{"compound": "3C-SiC crystal (F-43m) with 1.8×10²¹ tin atoms per cubic centimeter incorporated on 3.7% of its silicon sites", "system": "periodic array of neutral dopants, at the undoped r2SCAN lattice, no spin-orbit coupling", "method": "TASK on r²SCAN geometries", "remark": "not checked against measurements", "CB group velocity divided by that of the pristine host, corrected for supercell folding and taken at the level one electron per impurity atom would reach": 0.99, "fraction of spectral weight remaining in the unfolded conduction band at the one-electron-per-dopant filling level [%]": 98, "Sn-projected weight of the conduction band at the EF expected for one electron per dopant [%]": 4.2, "contribution of the replaced host atom to the conduction band before doping, at the Fermi level for one electron per dopant [%]": 2.6}
{"compound": "amorphous In-Ga-Zn oxide (In:Ga:Zn = 10:1:1)", "system": "O atom (bonded to 4 In; 3.25 Å from the defect) at an O vacancy holding one H (charge +1; as H on metal; the missing O was bonded to 2 In, 1 Ga and 1 Zn; nearest metals In at 2.1 Å, Zn at 2.2 Å, In at 2.2 Å, Ga at 2.4 Å and In at 3.6 Å)", "method": "HSE06 on r²SCAN geometries", "remark": "such values missed their lab check; a learned potential made the glass", "electric quadrupole coupling constant C_Q of the O-17 nucleus [MHz]": -3.17}
{"compound": "monoclinic HfO2", "space_group": "P21/c", "system": "Y on Hf's site, net spin 2 μB at charge +1 and 1 μB at charge 0", "method": "HSE06 hybrid DFT", "remark": "the same atoms are lower as another defect; the host also self-traps holes; from an extrapolated curve; such barriers missed their lab check, and real ones can be far lower", "classical hole-capture energy barrier from the crossing of the configuration-coordinate curves, initial charge 0 [eV]": 0.16, "nonradiative hole capture barrier in the Marcus approximation, charge state 0 before capture [eV]": 0.16}
{"compound": "(31-40)-oriented 180° domain wall in CdSe with the wurtzite structure", "system": "an IDB* with a kink every 3½ cells, whose step moves those kinks", "method": "r2SCAN meta-GGA", "remark": "not checked against measurements", "domain wall energy per unit area [mJ/m²]": 104.4, "Peierls barrier of the domain wall per unit area [mJ/m²]": 43.8, "ΔP across the domain wall [μC/cm2]": 96.8}
{"compound": "wurtzite Ga0.75Sc0.25N with In on 16.7% of the cation sites", "system": "stress-free, one quasi-random Ga28Sc12In8N48 cell, uniform polarization reversal through the layered hexagonal structure", "method": "DFT (PBEsol)", "remark": "not checked against measurements", "polarisation switching barrier [meV per formula unit]": 227.6, "E_reversed − E_initial (dopants fixed in place) [meV per formula unit]": 1.2, "half the switched polarization along c [μC/cm2]": 117.7}
{"compound": "Ir (iridium)", "space_group": "Fm-3m", "system": "under a constant hydrostatic pressure of 8 GPa, in shear on (111) along [11-2], other stresses relaxed, stress and strain counted from the hydrostatic state", "method": "r2SCAN meta-GGA", "remark": "past the first instability in r2SCAN", "minimum eigenvalue of the acoustic tensor at 12.2% shear strain [GPa]": 64.7}
{"compound": "bond scission of adsorbed CH3N(C)CH3 that gives CH3N(C)CH2* and H* on tungsten (110)", "method": "r²SCAN+rVV10//rev-vdW-DF2", "remark": "the same calculation in rev-vdW-DF2 missed its lab check", "intrinsic activation energy of the surface step, from the adsorbed reactant [eV]": 0.69}
{"compound": "gaseous AlH(NEtMe2)", "system": "name: (ethyldimethylamine)hydridoaluminium", "method": "CCSD(T)//ωB97X-D3(BJ)", "remark": "not checked against measurements; more diffuse functions might bind the anion more; the ion is at best metastable", "vertical photodetachment energy of the anion (loosely associated fragments) [eV]": 0.31}